{"compound": "TiPtAu", "space_group": "I4mm", "system": "(110) surface, 9.4 Å film", "method": "r²SCAN", "WF [eV]": 4.7}
{"compound": "La2PdGa", "space_group": "P4/mmm", "system": "(110)-oriented surface, 5.1 Å slab", "method": "HSE", "WF [eV]": 2.6}
{"compound": "Ta5Mo", "space_group": "C2/m", "system": "(100) surface, 9.8 Å film", "method": "HSE12", "WF [eV]": 3.7}
{"compound": "LaYNi4Sn2", "space_group": "P-6m2", "system": "(11-20)-oriented surface, 6.5 Å slab", "method": "GGA-PBEsol", "WF [eV]": 3.7}